W(110) (clean surface), surface W atom (bonded to 10 W, and to Si of the adsorbate; level with the adsorbate-free surface's top heavy atom) beside reacted SiF4 (split into F3Si (on W) and F (on W)), coverage = 0.88/nm2; r²SCAN on r²SCAN+rVV10 geometries (remark: other products may be lower); Bader charge on W in the ground state 0.01 e; atoms-in-molecules (AIM) charge on W with the core vacancy present and its charge counted -0.64 e
a-InGaZnO4 at a low density of 5.53 g/cm³, Zn atom (neighbours O at 1.98, 2.05, 2.08 and 2.09 Å; H at 1.75 Å; nearest metal Ga at 3.03 Å; 1.75 Å from the defect) at interstitial H (charge -1; as H on metal; nearest metals Zn at 1.8 Å, In at 1.9 Å, Ga at 2.6 Å, Zn at 2.7 Å and Ga at 3.4 Å); LAK on r²SCAN geometries (remark: such values missed their lab check; a learned potential made the glass; usually not the lowest form at this charge); zinc-67 quadrupolar coupling C_Q 19.6 MHz; asymmetry parameter η of the electric field gradient tensor 0.40